We ran r²SCAN on RbTaB₆O₁₂ (R3̄c, No. 167) and found that its E_f is -2.67 eV/atom.